Q: What does HSE06 give for a (102) slab of magnesium mercury zinc selenide (MgHgZn2Se4) [I-42m, No. 121] (MgHgZn2Se4-terminated, with MgHgZn2Se4 beneath, from the bulk band edges)?
A: The EA is 4.29 eV.